Compound & Space group & System & Theory & Energy relative to the unstrained cell [meV/atom] & Mean in-plane stress, positive in tension [GPa] \\
\hline
LiNbO$_3$ (LN) & C2/m & biaxially strained by +2% in the (001) plane, cell otherwise fixed & MACE-MPA-0+D3(BJ) (machine-learned potential) & 7.166 & 4.606 \\
BiNaF2Br2 & No. 99 & ε_biax = +1% in the (001) plane & PBE & 0.503 & 0.493 \\